compound; case; method; hydrogen–oxygen bond distance in the defect center [Å]; H···O distance from the defect H atom to the nearest acceptor it points toward [Å]
theta-Al2O3; interstitial H atom, charge state +1, Cs symmetry; HSE06 at r²SCAN's lattice; 0.969; 2.166